DFT results

crystal  case  theory  remark  core-level Hf 4f7/2 binding energy (from the vacuum level of the adsorbate-free surface, calibrated to one measured line) [eV]
clean m-HfO2(001)  surface Hf atom (bonded to 4 O, and to O of the adsorbate; 0.8 Å below the adsorbate-free surface's top heavy atom) beside intact adsorbed MoO2Cl2, adsorption density 0.95 nm⁻²  PBEsol ΔSCF on r2SCAN+rVV10 geometries  its lab check passed, but had no case like this; the surface is metastable, as it has a lower form; partly dissociated, with a bond stretched by over 18%; its calibration, in a metal, may not carry over; at best metastable, as a reacted form is lower; a bond of the surface opens; less sure for a transition metal in a compound  21.65